Computed values

When Al(CH<sub>3</sub>CH(CH<sub>2</sub>)CH<sub>3</sub>)2Cl adsorbed at the Al termination of D0₂₃ ZrAl<sub>3</sub>(110) is calculated with rev-vdW-DF2 (remark: some starts fell apart, so it may be short-lived), the Al–Cl bond length in the adsorbate is 2.42 angstrom.